Computed values

When rhombohedral ordered In$_{0.5}$Al$_{0.5}$P$_{0.25}$Sb$_{0.75}$ [R3m, No. 160] is calculated with GAM, the mean atomic volume is 31.5 Å^3/atom.

We ran DFT-PBEsol on cubic SbRh$_{3}$ [Pm$\bar{3}$m, No. 221] (remark: without LO-TO splitting) and found that its highest optical phonon frequency at Γ is 237 1/cm.

We ran DFT-HSE06 on Sc3Ru2Cu [P4/mmm] and found that its calculated bandgap energy is 0.00 eV.

We ran N12-SX on orthorhombic barium zincate [Cmcm, No. 63] (+1% biaxial strain in the (010) plane) and found that its calculated E$_{g}$^dir is 3.899 eV.

We ran HSE06+D3(BJ) on tetragonal BiTl$_{4}$Sb$_{3}$ [I4/mmm, No. 139] and found that its N(E) within ~0.2 eV of E$_{F}$ is 0.383 states/eV per atom.

When tetragonal Al$_{2}$Cu$_{2}$NiIrAg$_{2}$ [P$\bar{4}$m2, No. 115] is calculated with DFT-PBEsol, the formation energy is -0.15 eV/atom.

We ran DFT-r2SCAN on tetragonal Pt$_{2}$Ta [I4/mmm, No. 139] (remark: without LO-TO splitting) and found that its highest optical phonon frequency at Γ is 179 1/cm.

When monoclinic Au$_{2}$BaSiSe$_{2}$Te$_{2}$ [C2, No. 5] is calculated with PET-OMat-S (machine-learned potential) (remark: without LO-TO splitting), the highest optical phonon frequency at Γ is 380 1/cm.

We ran DFT-HSE06 on tetragonal Bi$_{2}$PdLa [P4/nmm, No. 129] and found that its elastic tensor component C$_{33}$ is 90.66 GPa, its elastic tensor component C$_{44}$ is 19.54 GPa, its polycrystalline Poisson's ratio ν (Hill average) is 0.315, its polycrystalline P-wave velocity is 3.093 km/s, its polycrystalline transverse sound velocity is 1.608 km/s and its θ$_{D}$ from the mean sound velocity is 178.0 K.

We ran r2SCAN+rVV10 on trigonal ordered Si$_{0.5}$Ge$_{0.5}$SSe [P$\bar{3}$m1, No. 164] and found that its formation energy is -0.39 eV/atom.

We ran PET-OMat-S (machine-learned potential) on NbCo [P2/m] and found that its softest optical mode frequency at q = 0 (negative if unstable) is 69.46 1/cm.

We ran DFT-PBEsol on SrMgZnAl2 [I-4m2] (on the lattice of SrMgZnGa2) and found that its N(E) within ~0.2 eV of E$_{F}$ is 0.428 states/eV per atom, its direction-averaged Drude plasma frequency is 5.426 eV, its unscreened plasma energy in the basal plane is 5.010 eV, its Drude plasma frequency for light polarized along c is 6.173 eV, its product of resistivity and electron mean free path, averaged over directions is 13.37 10⁻¹⁶ Ω m² and its resistivity–mean free path product in the basal plane is 15.05 10⁻¹⁶ Ω m².

When trigonal In$_{2}$WZr$_{3}$C$_{2}$ [P3m1, No. 156] is calculated with TM, the formation energy is -0.59 eV/atom.

We ran PET-OMat-S (machine-learned potential) on CuAu-ordered GaAlAs2 [P-4m2] (at 1 GPa) and found that its average κ$_{L}$ at 300 K is 35.35 W/mK, its in-plane (⊥ c) lattice thermal conductivity at 300 K is 36.22 W/mK, its κ$_{L}$ along the c axis at 300 K is 33.61 W/mK and its κ$_{l}$,avg (300 K, no isotope scattering) is 35.88 W/mK. In experiments on Al0.5Ga0.5As (alloy, F-43m) at ambient pressure, the thermal conductivity is 11 W/(m K) (alloy).

We ran DFT-HSE06 on Sn2SiGeO8 [I-4m2] and found that its calculated bandgap energy is 3.67 eV.

We ran HSE12s on HfSnSe2Te2 [P-3m1] (-2.4% uniaxial strain along [0001]) and found that its N(E) within ~0.2 eV of E$_{F}$ is 0.115 states/eV per atom.